r2SCAN on HSE06 geometries run on HfO2 [Pca21], N on O's site next to Si on Hf's site, charge 0, spin 1/2, on the O site with 3 Hf at a mean 2.10 Å, about C1 symmetry, nucleus: O with 3 Hf at 2.01 to 2.16 Å, 2.88 Å from the atom with the most spin (remark: this charge is never the stable one; the electron may be partly the host's own; in a test radical the isotropic part was over 25% off the all-electron value) finished: isotropic ¹⁷O hyperfine constant A_iso = -6.68 MHz, electron–nuclear dipolar coupling constant T for ¹⁷O (A∥ = A_iso + 2T) = -3.04 MHz